{"compound": "AgLaYAl", "space_group": "F-43m", "system": "on the lattice of MgLaYAl", "method": "r2SCAN", "average nearest-neighbor distance [angstrom]": 3.277, "mean distance between the silver site and the 8 closest atoms [angstrom]": 3.277}
{"compound": "copper gallium sulfide CuGaS2", "space_group": "P-4m2", "system": "in the unit cell of CuGaSe2", "method": "HSE06", "average nearest-neighbor distance [angstrom]": 2.415, "mean distance between the sulfur site and the 4 closest atoms [angstrom]": 2.432}
{"compound": "NiAs-type CuSn", "space_group": "P6_3/mmc", "system": "biaxially strained by +2.4% in the (10-10) plane, cell otherwise fixed", "method": "r2SCAN", "average nearest-neighbor distance [angstrom]": 2.650, "min. Sn–1NN distance [angstrom]": 2.734, "d_max from Sn to its first coordination shell [angstrom]": 2.740}
{"compound": "Ti-Cu-Ga compound Ti2Cu3Ga", "space_group": "P4/mmm", "system": "in the unit cell of Ti2Ru3Ga", "method": "r2SCAN", "average nearest-neighbor distance [angstrom]": 2.620, "mean distance between the copper site and the 8 closest atoms [angstrom]": 2.636}
{"compound": "indium aluminum sulfide InAlS3", "space_group": "R3c", "system": "uniaxial ε_[0001] = -4.5%, ε⊥ = 0", "method": "r2SCAN", "average nearest-neighbor distance [angstrom]": 2.396, "min. Al–1NN distance [angstrom]": 2.368, "d_max from Al to its first coordination shell [angstrom]": 2.454}
{"compound": "Zr-Mo-Ir compound Zr2Mo3Ir", "space_group": "R-3m", "system": "[11-20], [1-100] shear strain component = +4.5%", "method": "r2SCAN", "average nearest-neighbor distance [angstrom]": 2.732, "min. Zr–1NN distance [angstrom]": 2.988, "d_max from Zr to its first coordination shell [angstrom]": 3.447}
{"compound": "copper gallium tin oxide CuGaSn2O6", "space_group": "R3", "system": "in the unit cell of CuAlSn2O6", "method": "r2SCAN", "average nearest-neighbor distance [angstrom]": 1.984, "mean distance between the gallium site and the 6 closest atoms [angstrom]": 1.999}
{"compound": "magnesium cadmium zinc oxide MgCd2Zn4O7", "space_group": "Cm", "system": "biaxially strained by +1% in the (001) plane, cell otherwise fixed", "method": "HSE06", "average nearest-neighbor distance [angstrom]": 2.131, "min. O–1NN distance [angstrom]": 2.083, "d_max from O to its first coordination shell [angstrom]": 2.350}
{"compound": "Ta-Co-Ir-Al compound TaCoIrAl", "space_group": "Pmmm", "system": "in the unit cell of TaRuIrAl", "method": "PBEsol", "average nearest-neighbor distance [angstrom]": 2.663, "mean distance between the cobalt site and the 12 closest atoms [angstrom]": 2.770}
{"compound": "ordered Zr0.5Ti0.5Se2", "space_group": "P2/m", "system": "biaxially strained by +3% in the (100) plane, cell otherwise fixed", "method": "rVV10", "average nearest-neighbor distance [angstrom]": 2.651, "min. Zr–1NN distance [angstrom]": 2.730, "d_max from Zr to its first coordination shell [angstrom]": 2.734}
{"compound": "AgO4SbZn", "space_group": "I-4", "system": "in the unit cell of AgZnPO4", "method": "HSE06", "average nearest-neighbor distance [angstrom]": 1.926, "mean distance between the antimony site and the 4 closest atoms [angstrom]": 1.859}
{"compound": "hafnium vanadium nitride HfV2N", "space_group": "P4/nmm", "system": "in the unit cell of HfTa2N", "method": "r2SCAN", "remark": "doubtful: two programs disagree under PBEsol", "average nearest-neighbor distance [angstrom]": 2.397}
{"compound": "Hf-Mo compound Hf3Mo", "space_group": "Immm", "system": "in the unit cell of Ti3Mo", "method": "r2SCAN", "average nearest-neighbor distance [angstrom]": 2.662, "mean distance between the hafnium site and the 14 closest atoms [angstrom]": 2.979}
{"compound": "V3Co4Zn", "space_group": "R-3m", "system": "on the lattice of Ti3Co4Zn", "method": "r2SCAN", "average nearest-neighbor distance [angstrom]": 2.493, "mean first-shell distance ⟨R⟩ for the V site [angstrom]": 2.668}
{"compound": "Al2AsGaP2", "space_group": "I-4m2", "system": "uniaxial ε_[110] = +4.5%, ε⊥ = 0", "method": "r2SCAN", "average nearest-neighbor distance [angstrom]": 2.422, "min. P–1NN distance [angstrom]": 2.411, "d_max from P to its first coordination shell [angstrom]": 2.418}
{"compound": "barium hafnium oxide Ba2HfO4", "space_group": "I4/mmm", "system": "in the unit cell of Ba2GeO4", "method": "r2SCAN", "average nearest-neighbor distance [angstrom]": 2.163, "mean distance between the hafnium site and the 6 closest atoms [angstrom]": 2.024}
{"compound": "Ruddlesden-Popper Fe2O6Sr3", "system": "[001], [110] shear strain component = +4.5%", "method": "r2SCAN", "remark": "not the ground state", "average nearest-neighbor distance [angstrom]": 2.085, "min. Fe–1NN distance [angstrom]": 1.893, "d_max from Fe to its first coordination shell [angstrom]": 1.979}
{"compound": "Cd2PbSTe2", "space_group": "P3m1", "system": "in the unit cell of Cd2HgSTe2", "method": "r2SCAN", "average nearest-neighbor distance [angstrom]": 2.689, "mean distance between the lead site and the 4 closest atoms [angstrom]": 3.029}
{"compound": "Sc-Mo-Al-Ga compound Sc2MoAl2Ga", "space_group": "C2/m", "system": "[010], [100] shear strain component = +1.8%", "method": "r2SCAN", "average nearest-neighbor distance [angstrom]": 2.787, "min. Sc–1NN distance [angstrom]": 3.058, "d_max from Sc to its first coordination shell [angstrom]": 3.391}
{"compound": "FrRuCl2F4", "space_group": "P-1", "method": "PBEsol", "remark": "not the ground state", "average nearest-neighbor distance [angstrom]": 2.140, "lattice constant a [angstrom]": 6.007, "lattice parameter c [angstrom]": 6.324, "average nearest-neighbor distance for fluorine atoms [angstrom]": 1.881, "average nearest-neighbor distance for chlorine atoms [angstrom]": 2.270}
{"compound": "strontium hafnium niobium oxide SrHfNb2O8", "space_group": "P-3m1", "system": "in the unit cell of SrHfV2O8", "method": "r2SCAN", "average nearest-neighbor distance [angstrom]": 1.898, "mean distance between the niobium site and the 4 closest atoms [angstrom]": 1.823}
{"compound": "nickel rhenium oxide NiRe2O8", "space_group": "P-3m1", "system": "biaxially strained by +3% in the (0001) plane, cell otherwise fixed", "method": "r2SCAN+rVV10", "average nearest-neighbor distance [angstrom]": 1.754, "min. Ni–1NN distance [angstrom]": 2.032, "d_max from Ni to its first coordination shell [angstrom]": 2.032}
{"compound": "ordered Sn0.5Si0.5HfO4", "space_group": "P2/m", "system": "in the unit cell of SnGe2SiO8", "method": "HSE06", "average nearest-neighbor distance [angstrom]": 1.869, "mean distance between the hafnium site and the 6 closest atoms [angstrom]": 1.995}
{"compound": "AgAsCu2Se4", "space_group": "Pmn2_1", "system": "in the unit cell of AgCu2AsS4", "method": "PBEsol", "average nearest-neighbor distance [angstrom]": 2.548, "mean distance between the selenium site and the 4 closest atoms [angstrom]": 2.591}